- Cd + Au system (two neutral atoms in free space), lowest-energy state found, zero impact parameter, as a function of c.m. collision energy: scalar-relativistic r²SCAN (remark: not checked against measurements) closest-approach distance at 1000 eV 0.754 angstrom, closest-approach distance at 3000 eV 0.555 angstrom
- missing O atom near the interface of amorphous HfO$_2$ with amorphous InGaZnO$_4$, interface 2, depth 5.2 Å into a-InGaZnO$_4$, CN(Ga) = 1, CN(In) = 2: HSE06 (remark: one site in one model; a metastable level; the glass itself may hold the carrier; includes a wider rearrangement of the stack; not converged with the cell's size; this method missed its lab check) E$_t$ − E$_v$ (+1/0), a-InGaZnO$_4$ 1.89 eV, CTL (+1/0) depth below the a-InGaZnO$_4$ CBM 0.74 eV, E$_t$ − E$_v$ (+1/0), a-HfO$_2$ 1.33 eV, CTL (+1/0) depth below the a-HfO$_2$ CBM 4.22 eV
- complex of one oxygen vacancy and one added nitrogen atom near the boundary between an amorphous Al$_2$O$_3$ film and bixbyite-phase In$_2$O$_3$(001), within non-crystalline Al$_2$O$_3$, 1.9 Å from interface no. 1: r2SCAN (remark: one site in one model; shallow levels aren't counted) net charge of the most stable defect state at E$_F$ − E$_V$ = 0 in bixbyite In$_2$O$_3$ 3 e, most stable charge state for E$_F$ at the bixbyite In$_2$O$_3$ CBM 0.00 e
- shorted FeCAP made of (001)-oriented Pca21 ZrO$_2$ and W(110) electrodes, single-domain ferroelectric 8 cation planes thick, misfit taken up by straining bcc W, abrupt interfaces, taking P = 0 for cubic fluorite: LDA on r²SCAN+rVV10 geometries (remark: the same calculation in r2SCAN+rVV10 missed its lab check; includes any change in the interface's bonding) switching-induced shift of the electron injection barrier (P away from minus toward the electrode) -0.10 eV
- loss of one Br atom from adsorbed Al(CH$_3$)Br to the surface, forming Al(CH$_3$)* and Br*, on Al-terminated Al$_3$Ti(110): harmonic transition-state theory on r²SCAN+rVV10//rev-vdW-DF2 (remark: the same calculation in rev-vdW-DF2 missed its lab check on barriers) 200 °C forward rate constant, log10(k/s⁻¹) 10.8, 300 °C forward rate constant, log10(k/s⁻¹) 11.1, 400 °C forward rate constant, log10(k/s⁻¹) 11.3, lg(k$_{rev}$/s⁻¹) at 300 °C, site-normalised, unit coverages 12.1
- polar orthorhombic (Pca21) Hf0.5Zr0.5O2 with Ga on 6.25% of the cation sites and compensating vacancies on 1.56% of the O sites, clamped to the polar phase's (001) plane at +3% biaxial strain, in its own lowest orientation, one quasi-random Hf15Zr15Ga2O63 cell: r²SCAN+rVV10 average Bader charge of Ga 2.00 e, average Bader charge of Hf 2.73 e, average Bader charge of Zr 2.69 e, average Bader charge of O -1.35 e
- amorphous In-Ga-Zn oxide (In:Ga:Zn = 2:1:2), metal with a share of the trapped electrons at an O vacancy (charge 0): LAK on r²SCAN geometries (remark: such values missed their lab check; a learned potential made the glass; some sites may ionize in a larger cell) maximum absolute ⁷¹Ga quadrupolar coupling constant C_Q among 11 sites where that atom is Ga 34.6 MHz, SD (1σ) of absolute ⁷¹Ga C_Q values (11 Ga sites) 6.5 MHz, size of the quadrupole coupling C_Q of ⁷¹Ga (mean over the 8 sites where it's bonded to 3 O) 18.8 MHz, size of the quadrupole coupling C_Q of ⁷¹Ga (mean over the 3 sites where it's bonded to 4 O) 23.1 MHz
- He + Br system (two neutral atoms in free space), lowest-energy spin-unrestricted solution found: scalar-relativistic r²SCAN mean-square total spin ⟨S²⟩ at a distance of 0.7 Å 0.75, mean-square total spin ⟨S²⟩ at a distance of 0.8 Å 0.75, mean-square total spin ⟨S²⟩ at a distance of 0.9 Å 0.75, mean-square total spin ⟨S²⟩ at a distance of 1 Å 0.75, mean-square total spin ⟨S²⟩ at a distance of 1.1 Å 0.75, mean-square total spin ⟨S²⟩ at a distance of 1.2 Å 0.75
- a bilayer of α-In2Se3 (fourfold side up) on α-In2Se3 (fourfold side down) in AbBcA BcAaB stacking, sites lettered from the bottom, anions in capitals: LDA (remark: not checked against measurements) vertical distance between the nearest atomic planes of adjacent layers 2.677 angstrom, rigid-layer shear mode frequency 16.5 cm-1, rigid-layer breathing mode frequency 22.7 cm-1
- the gas-phase reaction ZrCl3(NEt2) → ZrHCl3 + EtN=CHMe: r²SCAN-D4//PBE0-D3(BJ) (remark: not checked against measurements; the saddle lies below the separated products) one-step enthalpic barrier at 298 K 161.4 kJ mol⁻¹
- a-Si$_3$N$_4$ with 4.3 NH$_2$/nm² and 4.3 NH/nm², reaction Mo(cht)(CO)3 → Mo(cht)(CO)2* + CO (Mo(cht)(CO)3 = tricarbonyl(cycloheptatriene)molybdenum) at a full inhibitor layer of acetylacetone (enol) (bound by Hacac + NH2* → C5H7O2* + NH3; 3.4 per nm²), less one molecule per cell,, 1.16 nm² supercell, gas pressure 10 Pa: transition-state theory on r²SCAN+rVV10 (remark: not checked against measurements; from a constrained structure, not a true saddle; its edge-sharing tetrahedra may be unusually reactive; one patch of a glass that a learned potential made; the separated products may be too high; the slab has a lower form; with estimated vibrations) lg(r$_{net}$ / s⁻¹) per site, competing pathways excluded, T = 150 °C -29.3, lg(r$_{net}$ / s⁻¹) per site, competing pathways excluded, T = 250 °C -24.1, lg(r$_{net}$ / s⁻¹) per site, competing pathways excluded, T = 350 °C -20.5
- dissociative ionization of gas-phase MoOCl$_4$ by electron impact to give MoCl$_4$⁺ + O + 2e⁻: r²SCAN-D4//ωB97X-D3(BJ) (remark: not checked against measurements) 0 K thermochemical threshold energy 13.59 eV
- the aqueous equilibrium HNO2 ⇌ NO2⁻ + H⁺, ligand, in any protonation state: nitrite: LC-ωPBE-D3(BJ)/SMD//B3LYP-D4 with no outer waters and a literature proton hydration energy (remark: the same calculation in ωB97M-V/SMD missed its lab check; the method's mean absolute error on like measurements is 3.8 log units) −log K$_a$ at 25 °C 3.5
- V2N (P-31m), Al on N's site, the lowest of the inequivalent sites: PBEsol on r²SCAN geometries (remark: not checked against measurements) dissolution energy of Al with bulk Al and N$_2$ as reference states 7.51 eV
- Rh(CH$_2$CHCH)(CO)$_2$ on the Al/Rh-terminated (110) surface of RhAl: rev-vdW-DF2 (remark: this method missed its lab check) E$_f$ (vs. Rh(s), CH$_4$(g), H$_2$O(g), H$_2$(g)) 5.26 eV
- cubic aluminum (No. 225), substitutional Os on the Al site at the maximum of the generalized stacking fault energy (GSFE) curve for 1/6[11$\bar{2}$] slip on the (111) plane: PBEsol on r²SCAN geometries (remark: not checked against measurements) ΔE$_{seg}$ (site adjacent to the fault plane, nearest position, negative = segregation favored) 0.153 eV, segregation energy at the lowest-energy site near the fault (negative = bound) -0.057 eV
- amorphous In-Ga-Zn oxide (In:Ga:Zn = 1:3:2), In atom (neighbours O at 2.12, 2.16, 2.22, 2.24 and 2.35 Å; nearest metal Zn at 3.05 Å; 1.95 Å from the defect) with the most spin in its sphere at an O vacancy (charge +1; the missing O was bonded to 1 In and 2 Zn; nearest metals In at 2.0 Å, Zn at 2.0 Å, Zn at 2.5 Å, In at 3.4 Å and In at 3.4 Å): LAK on r²SCAN geometries (remark: a learned potential made the glass; this form is never the stable one in HSE06) s-orbital spin population in the atom's PAW sphere 0.109 electrons, p-projected spin density integrated over the atomic PAW sphere 0.079 electrons, d-orbital spin population in the atom's PAW sphere 0.007 electrons
- W in place of Hf at the 180° domain wall on (010) in polar orthorhombic (Pca21) HfO2, with the tetragonal pattern reversed and the polar layers in register, which is locally Pbca, charge +2, defect at (0, 0, 0) of the non-polar parent's cell, one defect per 106 Å² of wall, wall moving with oxygen crossing the cation plane: LDA on r²SCAN+rVV10 geometries (remark: not checked against measurements) intrinsic domain-wall motion barrier (no defect) for the same wall area 1.542 eV
- binding of the C$_2$H$_3$O$_2$⁻ anion to [Ca(H$_2$O)$_9$]²⁺ yielding [Ca(C$_2$H$_3$O$_2$)(H$_2$O)$_6$]⁺ + 3 H$_2$O in water, ligand, in any protonation state: acetate: LC-ωPBE-D3(BJ)/SMD//B3LYP-D4 with no outer waters (remark: the same calculation in ωB97M-V/SMD missed its lab check; the method's mean absolute error on like measurements is 8.8 log units) log stability constant (log₁₀ K) at 25 °C 9.6
- amorphous In-Zn mixed oxide with a molar In-to-Zn ratio of 5:1, O atom (bonded to 3 In at 2.03 to 2.08 Å), defect-free quenched configuration #1: HSE06 on r²SCAN geometries (remark: such values missed their lab check; a learned potential made the glass) ¹⁷O QCC (C_Q) 5.21 MHz
- gaseous CH2NH2, name: aminomethyl radical: ωB97M-V//ωB97X-D3(BJ) AIE 6.24 eV
- gallium nitride, B at an interstitial site (B$_{\mathrm{i}}$), at the energy minimum of the migration path: PBEsol (remark: a rival form or path lies close; not checked against measurements) lowest eigenvalue of the elastic dipole tensor in charge state +1, with the Fermi level at the VBM (positive for lattice expansion) 10.7 eV, middle of the three eigenvalues of the elastic dipole P, charge state q = +1, Fermi level pinned at the VBM, P > 0 for expansion 14.9 eV, largest eigenvalue of the defect force-dipole tensor at charge +1, with the Fermi level at the valence band edge (positive when the defect expands the lattice) 23.7 eV
- a-InGaZnO (In:Ga:Zn = 5:1:6), O atom (bonded to 2 In and 1 Zn at 1.93 to 2.12 Å), defect-free quenched configuration #4: LAK on r²SCAN geometries (remark: such values missed their lab check; a learned potential made the glass) ¹⁷O QCC (C_Q) 4.56 MHz
- Mo(CO)4/Mo(111): r²SCAN+rVV10//rev-vdW-DF2 (remark: the same calculation in rev-vdW-DF2 missed its lab check) E$_f$ (vs. Mo(s), CH$_4$(g), H$_2$O(g), H$_2$(g)) 4.16 eV